Computed values

EAM (force field) predicts that TiAg4Al [Cmmm] has a cell volume per atom of 17.7 Å3/atom.